First-principles data

The (100) surface of HfZrO<sub>4</sub> (Pmmn, #59) (5.3 Å film) was studied in DFT-LDA, where its ionization energy equals 4.86 eV.